First-principles data

MnP-type cobalt monophosphide, (001) facet, thickness t = 8.2 Å by PBEsol -> D(E) averaged from about 0.2 eV below to about 0.2 eV above EF 0.364 states/eV per atom
orthorhombic ordered W₀.₆Mo₀.₄ in Fmmm, (010) facet, thickness t = 6.7 Å by PW91 -> D(E) averaged from about 0.2 eV below to about 0.2 eV above EF 0.999 states/eV per atom
monoclinic MgIn₂Sb in Cm, (010) facet, thickness t = 10.3 Å by PBE+D3 -> D(E) averaged from about 0.2 eV below to about 0.2 eV above EF 0.413 states/eV per atom
aluminum (Al), (10-10)-oriented slab, thickness of about 7 Å, with substitution of the outermost Al by Ag by RPBE (remark: doubtful) -> D(E) averaged from about 0.2 eV below to about 0.2 eV above EF 0.406 states/eV per atom
hexagonal zirconium nitride (ZrN) in P6₃/mmc, (10-10) facet, thickness t = 8.3 Å by LDA -> D(E) averaged from about 0.2 eV below to about 0.2 eV above EF 0.391 states/eV per atom
triclinic ordered In₀.₇₅Ga₀.₂₅Te in P-1, (010) facet, thickness t = 20.9 Å by rev-vdW-DF2 -> D(E) averaged from about 0.2 eV below to about 0.2 eV above EF 0.350 states/eV per atom
cubic PdAl₂ in Fm-3m, (111) facet, thickness t = 17.2 Å by PBE -> D(E) averaged from about 0.2 eV below to about 0.2 eV above EF 0.393 states/eV per atom
In2BAs3 in Imm2 by PW91 -> D(E) averaged from about 0.2 eV below to about 0.2 eV above EF 0.019 states/eV per atom
rock-salt TiN in Fm-3m, (001) surface, 8.5 Å film by PBE -> D(E) averaged from about 0.2 eV below to about 0.2 eV above EF 0.535 states/eV per atom
monoclinic NbW₂SiGe₅ in Cm, (010) facet, thickness t = 7.0 Å by PBE -> D(E) averaged from about 0.2 eV below to about 0.2 eV above EF 0.722 states/eV per atom
theta-TaN in P-6m2, (11-20) surface, 8.9 Å film by PBE -> D(E) averaged from about 0.2 eV below to about 0.2 eV above EF 0.520 states/eV per atom
monoclinic YNbSe₄ in P2/m, atomically thin sheet, N = 2 layers by PBE+D3(BJ) (remark: doubtful) -> D(E) averaged from about 0.2 eV below to about 0.2 eV above EF 0.168 states/eV per atom
PdCuSn2 in Pnnm, (010) surface, 10.6 Å film by RPBE (remark: doubtful) -> D(E) averaged from about 0.2 eV below to about 0.2 eV above EF 0.506 states/eV per atom
indium bismuthide (InBi), (100)-oriented slab, thickness of about 12 Å, with substitution of the outermost Bi by Sb by PBE -> D(E) averaged from about 0.2 eV below to about 0.2 eV above EF 0.437 states/eV per atom
Cu3Au-type HfRh₃, (111) facet, thickness t = 11.2 Å by rev-vdW-DF2 -> D(E) averaged from about 0.2 eV below to about 0.2 eV above EF 1.045 states/eV per atom
NiCu2 in C2/m by PBE -> D(E) averaged from about 0.2 eV below to about 0.2 eV above EF 0.582 states/eV per atom
CaF2-type platinum dialuminide, (110) facet, thickness t = 12.6 Å by PBEsol -> D(E) averaged from about 0.2 eV below to about 0.2 eV above EF 0.426 states/eV per atom
iron (Fe), (001)-oriented slab, ~14 Å thick by r2SCAN -> D(E) averaged from about 0.2 eV below to about 0.2 eV above EF 0.781 states/eV per atom, spin polarization around the Fermi energy -67.31 %, highest spin moment of any atom 2.947 μB
tetragonal Hf₂CN in P4/mmm, (110) facet, thickness t = 4.5 Å by rev-vdW-DF2 -> D(E) averaged from about 0.2 eV below to about 0.2 eV above EF 0.303 states/eV per atom
orthorhombic Nb₂RhGa in Pmmm, (110) facet, thickness t = 6.9 Å by PBEsol -> D(E) averaged from about 0.2 eV below to about 0.2 eV above EF 0.822 states/eV per atom
orthorhombic molybdenum nickel boride, (010) facet, thickness t = 6.7 Å by LDA -> D(E) averaged from about 0.2 eV below to about 0.2 eV above EF 0.463 states/eV per atom
B27 titanium monosilicide, (001) facet, thickness t = 7.4 Å by r2SCAN -> D(E) averaged from about 0.2 eV below to about 0.2 eV above EF 0.940 states/eV per atom
tetragonal BaAl₄ in I4/mmm, (100) facet, thickness t = 9.0 Å by PBEsol+D3(BJ) -> D(E) averaged from about 0.2 eV below to about 0.2 eV above EF 0.487 states/eV per atom
rhombohedral ordered Ta₀.₅Nb₀.₅C in R-3m, (10-10) facet, thickness t = 4.5 Å by PBEsol -> D(E) averaged from about 0.2 eV below to about 0.2 eV above EF 0.486 states/eV per atom